When ordered Ge0.25Si0.75O2 (C2) (+2% biaxial strain in the (100) plane) is calculated with LDA, the theoretical band gap E_g is 4.8 eV. When BaSr2Sn3O9 (P4/mmm) (+1.6% biaxial strain in the (001) plane) is calculated with PW91, the theoretical band gap E_g is 0.9 eV. When TiTaWMo (Cmm2) is calculated with PBE, the theoretical band gap E_g is 0.0 eV. We ran GLLB-SC on Na2CuP (Cmcm) (+2.4% uniaxial strain along [100]) and found that its theoretical band gap E_g is 2.0 eV.